Simulation summary

formula & symmetry & case & functional & remark & result \\
\hline
BaLa2O4 & Cmcm & P substituting for O (next to 2 Ba and 2 La), 6.25% P & LDA & - & net spin magnetization integrated over the cell 1.004 Bohr magnetons; maximum site-projected spin moment 0.295 Bohr magnetons \\
Ni$_{6}$In$_{2}$N & Fm$\bar{3}$m, #225 & substitutional germanium impurity at the indium site (Ge$_{\mathrm{In}}$), 1 in 8 & SOGGA & - & density of states within about 0.4 eV of the Fermi energy 0.632 states/eV per atom \\
CdZnSnSe$_{4}$ & I$\bar{4}$, #82 & neutral vacant tin site (Va$_{\mathrm{Sn}}$), 35-atom cell & r2SCAN+D3(BJ)-ATM & - & calculated largest E$_{g}$ near the Fermi energy 0.595 eV; calculated occupied-unoccupied gap 0.413 eV \\
NbS$_{3}$-I & P$\bar{1}$, #2 & substitutional zirconium impurity at the niobium site (Zr$_{\mathrm{Nb}}$) (site 2 of 2), 12.5% Zr & vdW-DF3-opt1 & - & calculated occupied-unoccupied gap 0.000 eV \\
ZrFe$_{4}$Si$_{2}$(100) slab & P4$_{2}$/mnm, #136 & 6.8 Å film & GGA-PBEsol & - & surface energy σ 2.92 J/m² \\
ilmenite-type LiNbO3 & R-3 & Te substituting for Nb, 1 in 8 & r2SCAN+D3(BJ) & - & net spin magnetization integrated over the cell 1 Bohr magnetons; maximum site-projected spin moment 0.141 Bohr magnetons \\
ordered Mo$_{0.5}$W$_{0.5}$Te$_{2}$ & Pmn2$_{1}$, #31 & - & LDA & doubtful: it includes the strain energy of another functional's geometry & energy relative to the composition-weighted average of MoTe$_{2}$ and WTe$_{2}$ in their P21/m forms 0.710 meV/atom \\
Ba4Se3Te & I4/mmm & - & r²SCAN & - & heat of formation -2.30 eV per atom \\
GdCuO$_{2}$ & R$\bar{3}$m, #166 & - & r²SCAN & - & C$_{33}$ 264.4 GPa; C$_{44}$ 12.52 GPa; maximum site-projected spin moment 6.916 Bohr magnetons; Poisson's ratio (Hill) 0.379 \\
SrGe$_{2}$P$_{2}$ & R$\bar{3}$m, #166 & substitutional sulfur impurity at the phosphorus site (S$_{\mathrm{P}}$), 1 in 14 & rVV10 & - & density of states within about 0.4 eV of the Fermi energy 0.190 states/eV per atom \\
Sc$_{6}$PAs$_{5}$ & C2/m, #12 & - & GGA-PBEsol & - & density of states within about 0.4 eV of the Fermi energy 0.153 states/eV per atom \\
Ti$_{2}$Pt$_{2}$NiCuAl$_{2}$ & P$\bar{4}$m2, #115 & - & r2SCAN+rVV10 & - & density of states within about 0.4 eV of the Fermi energy 0.568 states/eV per atom \\
ordered PbS$_{0.625}$Se$_{0.125}$Te$_{0.25}$ & P2/m, #10 & neutral vacant lead site (Va$_{\mathrm{Pb}}$) (next to 3 S, 2 Se and 1 Te), 32-atom cell & HSE06 & - & calculated largest E$_{g}$ near the Fermi energy 0.986 eV; calculated occupied-unoccupied gap 0.000 eV \\
HfAuAl(11$\bar{2}$0) slab & P$\bar{6}$m2, #187 & 11.0 Å film & r²SCAN & - & average nearest-neighbor distance 2.683 Å; slab thickness between the outermost nuclei 9.214 Å; shortest interatomic distance 2.487 Å \\
KBiS$_{2}$(10$\bar{1}$0) slab & P$\bar{3}$m1, #164 & 14.0 Å film & HSE06 & doubtful: it includes the strain energy of another functional's geometry & surface energy σ 0.25 J/m² \\
SrAgTaS$_{4}$(100) slab & P2$_{1}$/m, #11 & 11.8 Å film & GGA-PBEsol & - & calculated bandgap 1.67 eV \\